Simulation summary

formula	symmetry	functional	result
PrRe4Si2	Cmmm	r²SCAN	average Bader volume of Pr 19.3 Å3; average Bader volume of Re 16.8 Å3; average Bader volume of Si 17.0 Å3
K3GaSe3	P21/c	r2SCAN+rVV10	splitting of the top two valence bands 0.00 eV